RP Ba2TiO4, (001) film at 0% biaxial strain, space group Fmm2 by r2SCAN+rVV10 (remark: not checked against measurements) -> mean bond length of Ba 2.793 Å, shortest bond of Ba 2.740 Å, effective coordination number of Ba 8.9, largest displacement of Ba from its ideal site 0.06 Å, mean bond length of Ti 1.980 Å, shortest bond of Ti 1.929 Å